{"formula": "tetragonal Ti5Ni3", "sg": "P4/mmm", "xc": "vdW-DF3-opt2", "average volume per atom [A^3/atom]": 14.1}